DFT results

When alpha-Al4SiC4 is calculated with r2SCAN, the net spin moment is 0.00 μB/atom.
When rhombohedral PbMnZrO5 in R3, no. 146 is calculated with r2SCAN+U+rVV10 (remark: the magnetic order is undecided), the net spin moment is 0.38 μB/atom.
When monoclinic K2Pt3TiI6Cl6 in C2/m, no. 12 is calculated with r2SCAN, the net spin moment is 0.00 μB/atom.
When orthorhombic TiMnB4 in Pbam, no. 55 is calculated with r2SCAN (remark: the magnetic order is undecided), the net spin moment is 0.00 μB/atom.
We ran r2SCAN on BaCo2C2 in P4/mbm and found that its net spin moment is 0.00 μB/atom.
When monoclinic Ti2Ga2N in Cm, no. 8 is calculated with r2SCAN, the net spin moment is 0.00 μB/atom.
We ran r2SCAN+rVV10 on tetragonal Mg5Te4S in I-4, no. 82 and found that its net spin moment is 0.00 μB/atom.
We ran r2SCAN on RuSi3 in C2/c and found that its net spin moment is 0.00 μB/atom.
When cubic triberyllium dinitride (Be3N2) in Pn-3m, no. 224 is calculated with r2SCAN, the net spin moment is 0.00 μB/atom.
When monoclinic SrCoMoN3 in C2/m, no. 12 is calculated with r2SCAN, the net spin moment is 0.00 μB/atom.
When AlS in P63/mmc is calculated with r2SCAN, the net spin moment is 0.00 μB/atom.
When monoclinic GeSb2S7 in P21, no. 4 is calculated with r2SCAN+rVV10, the net spin moment is 0.00 μB/atom.
When rhombohedral Fe6SeO12 in R-3, no. 148 is calculated with r2SCAN, the net spin moment is 0.00 μB/atom.
We ran r2SCAN on monoclinic In3Al2N5 in C2, no. 5 and found that its net spin moment is 0.00 μB/atom.
We ran r2SCAN on Cu4MgO3 in P2/c and found that its net spin moment is 0.00 μB/atom.
When hexagonal Ta2MoC2 in P63/mmc, no. 194 is calculated with r2SCAN, the net spin moment is 0.00 μB/atom.
We ran r2SCAN+rVV10 on monoclinic AgAuBr3 in C2/m, no. 12 and found that its net spin moment is 0.00 μB/atom.
When rhombohedral Be4Mo2CN4 in R3m, no. 160 is calculated with r2SCAN, the net spin moment is 0.00 μB/atom.
We ran r2SCAN on tetragonal Sr3Sc2O5Se in P4/mmm, no. 123 and found that its net spin moment is 0.00 μB/atom.
We ran r2SCAN on tetragonal PbZrF8 in I-4m2, no. 119 and found that its net spin moment is 0.00 μB/atom.
When RuPoBr6 in P1 is calculated with r2SCAN+rVV10, the net spin moment is 0.00 μB/atom.
We ran r2SCAN on Hf2Fe17 in P63/mmc and found that its net spin moment is 2.22 μB/atom.
When triclinic Ni3Pd5Se2 in P1, no. 1 is calculated with r2SCAN (remark: the magnetic order is undecided), the net spin moment is 0.05 μB/atom.
We ran r2SCAN on tetragonal SrCuIn5 in P4/nmm, no. 129 and found that its net spin moment is 0.00 μB/atom.